Calculations on CsNa2RbS4Zn2 in C2 with DFT-HSE06 yield a mean distance from Cs to its 6 nearest neighbours of 3.526 Å and a mean distance from Rb to its 6 nearest neighbours of 3.497 Å.

With DFT-r2SCAN, we obtain for Cs2KInF4 in Cm a mean distance from Cs to its 6 nearest neighbours of 2.987 Å and a mean distance from K to its 6 nearest neighbours of 2.966 Å.

Calculations on CsRb2TaS2Se2 in Fmm2 with DFT-r2SCAN yield a mean distance from Cs to its 6 nearest neighbours of 3.667 Å.